Calculated properties

We ran DFT (PBEsol) on PbZr3O4F6 (Fm-3m, #225) (+0.75% (001) biaxial strain) and found that its volume is 12 Å3/atom. When RuCoAl2 (Fm-3m, #225) (ε_[111] = -2.4%, uniaxial) is calculated with DFT (r2SCAN), the volume is 12 Å3/atom. When Fe3Al (Fm-3m) (at 10 GPa) is calculated with MEAM (force field), the volume is 11 Å3/atom. When Au4NCl (I-4m2) is calculated with DFT (PBEsol), the volume is 18 Å3/atom.